Computed values

Compound & Symmetry & System & Method & Result \\
\hline
orthorhombic CuAgSc$_2$S$_4$ & P222$_1$, no. 17 & (2+2) SL & HSE06 & average distance from Ag to its 4 nearest neighbors 2.556 Å \\
B4 MgS & - & - & HSE06 & m$_h$* (harmonic average over directions) 0.703 m_0 \\